* Al1 Ga1 In1 P3 (space group Cc, monoclinic): DFT-HSE06 (remark: doubtful: it includes the strain energy of another functional's geometry) ΔE_mix vs. Cc InAl2P3 and Cc InGa2P3 1.115 meV per atom